With transition-state theory on optB88-vdW//r2SCAN+rVV10 (no better than guessing on published processes), we obtain for the initial uptake of MoOF4 with no inhibitor on clean (111) surface of platinum in comparison with amorphous SiO<sub>2</sub> bearing 4.1 OH per square nanometer (partial pressure of the precursor: 10 Pa) (remark: r2SCAN+rVV10 missed its lab check on sticking probabilities; first steps on ideal surfaces, not a film's selectivity; one patch of a glass that a learned potential made; the limits are for a further step that takes 1 s or no time; the slab has a lower form; this approach missed its lab check on selectivity) a lower limit of log10 r<sub>uptake</sub>(Pt(111)) − log10 r<sub>uptake</sub>(SiO<sub>2</sub>) at 250 °C of -19.3, a lower limit of log10 r<sub>uptake</sub>(Pt(111)) − log10 r<sub>uptake</sub>(SiO<sub>2</sub>) at 400 °C of -17.8, a lower limit of log10 r<sub>uptake</sub>(Pt(111)) − log10 r<sub>uptake</sub>(SiO<sub>2</sub>) at 550 °C of -16.6, an upper limit of log10 of the uptake rate on Pt(111) over that on SiO<sub>2</sub> at 250 °C of -8.6, an upper limit of log10 of the uptake rate on Pt(111) over that on SiO<sub>2</sub> at 400 °C of -6.8 and an upper limit of log10 of the uptake rate on Pt(111) over that on SiO<sub>2</sub> at 550 °C of -5.4.